Calculated properties

scission of the Sn-O bond of Sn(CH₃)(OH)₂-OSn(OH)₂CH₃ by HF₂⁻ in aqueous medium, with Sn(CH₃)(OH)₂-OSn(OH)₂CH₃ a cluster model of a tin-oxo resist (1 M etchant, 3 more waters treated explicitly, bond from the metal to the incoming group forms first) was studied in PBE0-D3(BJ)/SMD//B3LYP-D4 (remark: this method missed its lab check; the metal has fewer neighbors than in many solids, so may react far more easily than its film; the metal may hold too few waters; ωB97M-V's barriers on metals are below measured ones; forms with a further bridge, which can be much lower, were left out), where its base-10 logarithm of the per-bond Eyring rate in s⁻¹ at 25 °C and an etchant concentration of 1 mol L⁻¹ equals 8.3.
Within PW6B95-D3(BJ)//ωB97X-D3(BJ), the gas-phase protolysis SiH(CH3)3 + CH3C(O)OH → Si(CH3)3(OC(CH3)(O)) + H2 (remark: the same calculation in ωB97M-V missed its lab check on activation energies) is found to have a ΔH‡(298 K) relative to separated reactants on the singlet surface of 107.2 kJ mol⁻¹.
Within r²SCAN on HSE06 geometries, a Mn-for-Al substitution in wurtzite AlN (charge q = 0, electron spin 2, symmetry ≈ C_3v) is found to have a total spin population on the Al atoms of 0.12 electrons, a total spin population on the Mn atoms of 3.66 electrons and a total spin population on the N atoms of 0.22 electrons.
Within r²SCAN, BAs:Si (F-43m, N_Si = 5.7×10²⁰ cm⁻³, 1.56% of B sites) (neutral dopants in a periodic supercell, undoped r2SCAN lattice parameters) (remark: not checked against measurements) is found to have an average relative change in lattice parameter for an unconstrained cell of 0.249 %, a fractional lattice constant change divided by dopant number density of 4.36 Å3 and a calculated band gap change due to dopant-induced lattice strain alone of 0.008 eV.
Within PBEsol ΔSCF on r²SCAN+rVV10 geometries, a surface W atom (bonded to H and 10 W, and to C of the adsorbate; level with the adsorbate-free surface's top heavy atom; one of 2 alike) beside the adsorbed product of the step Et* → CH2=CH2* + H* (earlier: Et is adsorbed alone) on clean W(110) surface (θ = 0.88 nm⁻²) (remark: its lab check passed, but had no case like this; the product may have lower forms) is found to have a W 4f7/2 core-level binding energy (CLBE, Fermi-level reference, aligned to one measured peak) of 31.22 eV and a W 4f7/2 core-level shift with respect to the substrate line of -0.17 eV.
CdTe:Al (F-43m, N_Al = 4.5×10²⁰ cm⁻³, 3.12% of Cd sites) (ordered neutral dopants, r2SCAN+rVV10 lattice parameters of the pristine host, spin-orbit coupling neglected) was studied in r²SCAN (remark: the same calculation in HSE06 missed its lab check; the sampled k-points may miss some valleys), where its Fermi level relative to the valence band maximum equals 2.175 eV, its blue shift of the absorption edge equals 1.073 eV, its optical m* for n-type carriers equals 0.369 mₑ and its unscreened plasma energy ħω_p equals 1.30 eV.
A Ga atom (with a share of the trapped electrons; neighbours O at 1.84, 1.91 and 2.02 Å; nearest metal Ga at 2.43 Å; 2.09 Å from the defect) at an O vacancy holding one H (charge -1; as H on metal; the missing O was bonded to 2 Ga and 1 Zn; nearest metals Ga at 1.4 Å, Ga at 2.1 Å, Zn at 2.6 Å, Ga at 2.9 Å and Ga at 3.1 Å) in amorphous In-Ga-Zn-O (In:Ga:Zn = 1:2:1) was studied in r²SCAN (remark: not checked against measurements; a learned potential made the glass; it may ionize in a larger cell; metals trap two of the electrons, and in HSE06 such forms are almost never as stable as charge +1; without the cell's charged background, about 0.2 eV higher per unit of positive charge; with the core hole its sign may differ), where its initial-state chemical shift of the Ga 1s binding energy from its mean in the defect-free film equals -0.22 eV and its initial-state gallium 1s core-electron binding energy minus that of the same atom without the defect equals -0.22 eV.
a H-phase MoTe₂ monolayer supported on a polar CuBiP₂S₆ monolayer (√3×√3 on 1×1 cells, rotated by 30°, the polar layer strained to fit, the polar layer's dipole towards H-MoTe2, which lies on its side with the Cu) was studied in optB86b-vdW (remark: not checked against measurements; sensitive to the choice of valence shells), where its E_b equals 23.34 meV/Å^2 and its spacing of the atomic planes bounding the van der Waals gap equals 3.310 Å.
Ag on In's site in In3AlAs4 (P-43m) (an ordered alloy) was studied in HSE06 (remark: a charge may not be stable), where its lowest value of q among the stable charge states equals -2 e.
Within HISS, interstitial O near the interface of amorphous Al2O3 on amorphous InGaZn4O7 (5.1 Å into the amorphous Al2O3 from interface 1, bonded to 3 Al at charge 0, bonded to 3 Al at charge -2) (remark: one site in one model; shallow levels aren't counted; the defect moves or rebonds away from this site) is found to have an energetically favored charge state with the Fermi level at the top of the valence band of amorphous InGaZn₄O₇ of 0.00 e and a most stable charge state when E_F lies at the CBM of a-InGaZn₄O₇ of -2 e.
Within LC-ωPBE-D3(BJ)/SMD//B3LYP-D4, the aqueous-phase reaction between H₃PO₄ and SiH₂(OH)(GeH₃) forming H₂O and P(O)(OH)₂(OSiH₂GeH₃) (un-ionized molecules at 1 M in pure water, without explicit solvation) (remark: checked against only a few measurements) is found to have a reaction free energy at 25 °C of 0.7 kJ mol⁻¹.
Ga on Al's site next to a vacancy of O in alpha-Al2O3 (R-3c) (charge +1, spin 1/2, about C1 symmetry, nucleus: O with 3 Al at 1.85 to 1.98 Å and 1 Ga at 2.03 Å, 2.03 Å from the atom with the most spin) was studied in HSE06 (remark: this charge is never the stable one), where its atomic p spin population ρ_p (PAW sphere) equals 0.035 electrons.